compound	symmetry	case	theory	remark	result
Rb2PtSe2	Immm	-	DFT (PBEsol)	-	ρ 6.072 g/cm3; average distance from each atom to its closest neighbor 2.868 angstrom; unit-cell parameter a 3.788 angstrom; length of lattice vector b 7.486 angstrom; cell parameter along the c axis 10.11 angstrom; mean bond length between the Se site and its 2 nearest neighbours 2.480 angstrom
hexagonal WC	-	under biaxial strain of +2.25% in the (10-10) plane, other dimensions fixed	DFT (PBEsol)	without LO-TO splitting	highest phonon wavenumber at q = 0 (without LO–TO splitting) 582 cm-1